Calculated properties

crystal, space group, case, method, remark, result
amorphous In-Ga-Zn-O (In:Ga:Zn = 10:1:1), -, "6 Ga atoms, defect-free, quenched sample 3", r2SCAN meta-GGA, not checked against measurements; a learned potential made the glass, "σ of the initial-state Ga 1s CLS over atoms 0.13 eV; min. Ga 1s ΔEB (initial state, vs. mean) -0.13 eV; highest initial-state Ga 1s binding energy minus the mean for the same atoms 0.24 eV"
Cu2O(100) with 5.6 bridging OH per nm² (a model of copper's native oxide), -, "reaction Ru(acac)2(CO)2 → Ru(acac)2(CO)* + CO (Ru(acac)2(CO)2 = bis(acetylacetonato)dicarbonylruthenium), 1.43 nm² cell", r2SCAN+rVV10, -, dTS(Ru–O) of the bond formed in the reaction 2.77 angstrom; dTS(Ru–C) of the bond cleaved in the reaction 2.66 angstrom; lower limit on the imaginary-mode wavenumber at the TS 66 cm^-1
amorphous InGaZnO4, -, "O atom (neighbours Zn at 1.93 Å (which has 4 O), In at 2.06 Å (6 O), In at 2.12 Å (5 O)), defect-free, quenched sample 2, 1 eV broadening, energy scale calibrated to ZnO's measured peak", LAK with a full core hole on r2SCAN geometries, such values missed their lab check; a learned potential made the glass, "E_onset (O K-edge, σ = 0.25 Mb) 531.23 eV; intensity-weighted mean energy of the O K-edge absorption (528–548 eV) 538.26 eV; O K-edge XAS peak position (1st of 4 peaks) 534.1 eV; absorption peak position E_peak at the O K edge (peak 2 of 4) 537.6 eV; hν at O K-edge XAS peak 3 of 4 542.7 eV; 4th peak energy in O K-XANES (of 4 peaks) 546.6 eV"
beta-trisilicon tetranitride, P6_3/m, "Ag-for-Si substitution, with the pure elements as reservoirs", HSE06 hybrid DFT, not checked against measurements, formation energy at the VBM for charge state -3 17.26 eV
hexagonal aluminium diboride, P6/mmm, -, RPBE, not checked against measurements, spin-summed Fermi surface area 34.0 Å⁻²; Fermi velocity averaged over the Fermi surface 15.0 ×10⁵ m/s; DOS at EF 0.129 states/(eV atom)
amorphous In-Ga-Zn-O (In:Ga:Zn = 2:3:1), -, "O atom (bonded to 1 In, 1 Ga and 2 Zn; 3.20 Å from the defect) at an O vacancy holding one H (charge -1; as H on metal; the missing O was bonded to 1 In, 2 Ga and 1 Zn; nearest metals Zn at 1.5 Å, Ga at 1.8 Å, Ga at 2.1 Å, Zn at 2.6 Å and In at 3.6 Å)", LAK on r2SCAN geometries, "such values missed their lab check; a learned potential made the glass; metals trap two of the electrons, and in HSE06 such forms are almost never as stable as charge +1", C_Q(¹⁷O) 4.35 MHz
gaseous Ta(tBu)Cl4⁻, -, "doublet, anion of: (tert-butyl)tetrachlorotantalum", ωB97X-D3(BJ), -, q_Hirshfeld(Ta) 0.46 e; Hirshfeld charge of the tBu ligand -0.31 e; lowest Hirshfeld partial charge on any Cl atom -0.31 e; maximum Hirshfeld atomic charge q_max(Cl) -0.25 e; integrated spin density on the Ta atom (Hirshfeld partitioning) 0.78; Hirshfeld spin population on the tert-butyl ligand 0.04
gas-phase reaction Cu(P(CH3)3)(acac) → Cu(P(CH3)3) + acac, -, acac: acetylacetonate, ωB97M(2)//PBE0-D3(BJ), not checked against measurements, ΔH_rxn at 298 K 438.3 kJ/mol
otherwise unpassivated AlN(10-10) surface, -, "reaction NH2* → NH* + H* (decomposition of an adsorbed fragment; the group's H moves to a surface N atom that is three or more bonds from its site, and its N atom bonds to a surface Al atom that is two bonds from its site) at two bonded surface atoms (Al-NH2 and N-H), 1.23 nm² cell", rev-vdW-DF2//r2SCAN+rVV10, not checked against measurements; the initial surface has a lower form, "reaction energy, E(products) − E(reactants) 0.42 eV"
SiH2I2 adsorbed on Si-terminated PtSi(011) (axes b < a < c) precovered with 3.8 CH2CHCH2 per nm², -, 1.58 nm² cell, optB88-vdW//rev-vdW-DF2, the same calculation in rev-vdW-DF2 missed its lab check on clean surfaces; it binds differently on the clean surface, shift in adsorption energy vs. the clean surface (positive if weaker) -0.03 eV
bare W(110) surface, -, "reaction [C7H5O]* + MoCl5 → Cl* + [C7H5O]MoCl4* at a full inhibitor layer of benzaldehyde (bound by benzaldehyde → C7H5O* + ½ H2; 2.0 per nm²), 1.48 nm² cell, gas at 10 Pa", transition-state theory on r2SCAN+rVV10, not checked against measurements; with estimated vibrations, "activation energy for reaction out of the adsorbed state from the Arrhenius equation at 400 °C 1.41 eV; log10 of the prefactor of the reaction from the adsorbed state in s⁻¹ at 400 °C 13.2; lg(k/s⁻¹) for the reaction starting from the adsorbed state, 400 °C 2.6; log10 of the backward rate constant (s⁻¹) at 400 °C 1.6; log10(r_fwd / s⁻¹) per site at 400 °C, reverse reaction neglected 2.6"
α-quartz silicon dioxide, P3_221, "B-for-Si substitution, charge +1, spin 1, about C2 symmetry, nucleus: Si with 4 O at 1.60 to 1.66 Å, 3.55 Å from the atom with the most spin, mean of 2 alike", HSE06 hybrid DFT, "a lower, rearranged state exists; HSE06, which gave the structure, may spread the hole too far; the isotropic part lacks core polarization", A_iso(²⁹Si) 1.79 MHz; axial spin-dipolar term b of the ²⁹Si A-tensor (A∥ = a_iso + 2b) -0.76 MHz